With HSE06, we obtain for Li2LaYS4 (#119) an onset of the high-absorption region (α ≥ 10/μm) of 3.762 eV, a reflectance at 589 nm of 17.37 %, a RI at 589 nm of 2.429, an optical constant k at λ = 589 nm of 0.000, a RI at 193 nm of 2.316 and an optical constant k at λ = 193 nm of 1.416.